Q: What does r²SCAN give for monoclinic La2Ir2Pt4Zn [No. 12]?
A: The average distance from Pt to its 9 nearest neighbors is 2.830 Å and the average distance from Ir to its 9 nearest neighbors is 2.804 Å.